First-principles data

compound	case	method	remark	electronic dielectric constant along a	relative permittivity at optical frequencies for E ∥ b	cc component of the high-frequency dielectric tensor ε∞
anatase TiO2 with 1 Dy for Ti and 1 Ta for Ti in 8 formula units	lowest arrangement found, stress-free, space group P1, the ideal anatase cell's axes a ≤ b	PBEsol on r2SCAN+rVV10 geometries	this method missed its lab check	6.16	5.97	5.45
RP-phase Sr3Ti2O7 with 1 Pb_Sr per 2 f.u.	stress-free, space group P1, the ideal Ruddlesden-Popper cell's axes a ≤ b	DFT (LDA)	the same calculation in PBEsol on the r2SCAN+rVV10 structure missed its lab check	6.07	6.03	5.74
Hf-substituted perovskite BaTiO3 (3 Hf on Ti sites per 8 formula units)	monoclinic Cm, one special quasirandom structure, stress-free, pseudocubic axes a ≤ b ≤ c	PBEsol on r2SCAN+rVV10 geometries	this method missed its lab check	5.44	5.30	5.30
rutile-structured TiO2 with 2 scandium substituted for titanium and 1 missing oxygen atom per 8 formula units	(101) film strained to lattice-match IrO2, minimum-energy configuration among those sampled, P1 space group, ideal rutile coordinate system	PBEsol on r2SCAN+rVV10 geometries	this method missed its lab check	5.98	5.78	6.48